Computed values

tetragonal MnInSn (I4mm) / r2SCAN+SOC / density of states N(E) averaged over approximately EF ± 0.2 eV: 0.479 states/eV per atom / largest local magnetic moment (spin contribution): 3.776 μB / largest absolute orbital contribution to an atom's magnetic moment: 0.016 μB
TaZr3CN3 (P4mm) / DFT-LDA / density of states N(E) averaged over approximately EF ± 0.2 eV: 0.332 states/eV per atom
cubic YPdCd₄ (F4̄3m), same cell size and shape as YPdAu₄ / r2SCAN-L / density of states N(E) averaged over approximately EF ± 0.2 eV: 0.655 states/eV per atom
orthorhombic Sc₃NiCu₂ (Cmmm), (001)-plane biaxial strain: +3%, cell clamped out of plane / DFT (r2SCAN) / density of states N(E) averaged over approximately EF ± 0.2 eV: 0.675 states/eV per atom / half-trace of the in-plane stress tensor (compression negative): 6.012 GPa
tetragonal Ta₂MoC₂Si (I4mm) / MS0 / density of states N(E) averaged over approximately EF ± 0.2 eV: 0.454 states/eV per atom
tetragonal MgZr₂Ti (P4/mmm) / OFR2 / density of states N(E) averaged over approximately EF ± 0.2 eV: 0.922 states/eV per atom
orthorhombic Sr₂CuO₃ (Immm), (010)-plane biaxial strain: +2%, cell clamped out of plane / hybrid DFT (HSE06) / density of states N(E) averaged over approximately EF ± 0.2 eV: 0.091 states/eV per atom / energy relative to the unstrained structure: 8.194 meV atom⁻¹ / half-trace of the in-plane stress tensor (compression negative): 4.301 GPa
hexagonal WRh₃ (P6₃/mmc) / optB86b-vdW / density of states N(E) averaged over approximately EF ± 0.2 eV: 0.760 states/eV per atom
tetragonal BaPt₂Cu₄ (I4/mmm) / DFT (r2SCAN) / density of states N(E) averaged over approximately EF ± 0.2 eV: 0.364 states/eV per atom
GeSi5C2 (Pmm2) / DFT (r2SCAN) / density of states N(E) averaged over approximately EF ± 0.2 eV: 0.047 states/eV per atom
orthorhombic ordered Sn₀.₂₅Si₀.₂₅Ge₀.₅ (Fmm2), (010)-plane biaxial strain: +4.5%, cell clamped out of plane / hybrid DFT (HSE06) / density of states N(E) averaged over approximately EF ± 0.2 eV: 0.021 states/eV per atom
trigonal W₄CuAl₃ (P3m1) / DFT-LDA / density of states N(E) averaged over approximately EF ± 0.2 eV: 0.612 states/eV per atom
monoclinic BaAs₃ (C2/m), +0.8% equibiaxial strain in (001) / r2SCAN+SOC / density of states N(E) averaged over approximately EF ± 0.2 eV: 0.048 states/eV per atom
rhombohedral VPbO₂ (R3̄m), +2% [112̄0] uniaxial strain, lateral dimensions fixed / PBEsol+SOC / density of states N(E) averaged over approximately EF ± 0.2 eV: 0.900 states/eV per atom / largest local magnetic moment (spin contribution): 1.678 μB / largest absolute orbital contribution to an atom's magnetic moment: 0.050 μB
SnGe3C2 (P3m1), at 7.5 GPa / DFT (r2SCAN) / density of states N(E) averaged over approximately EF ± 0.2 eV: 0.132 states/eV per atom
tetragonal Ba₂MnZn₂As₂O₂ (I4/mmm) / r2SCAN+SOC / density of states N(E) averaged over approximately EF ± 0.2 eV: 0.052 states/eV per atom / largest local magnetic moment (spin contribution): 4.370 μB / largest absolute orbital contribution to an atom's magnetic moment: 0.003 μB